{"compound": "InMo7", "space_group": "Im-3m", "method": "PET-OMat-S (machine-learned potential)", "mixing enthalpy (reference states: Mo and In, both in space group Im-3m) [meV/atom]": 221.2}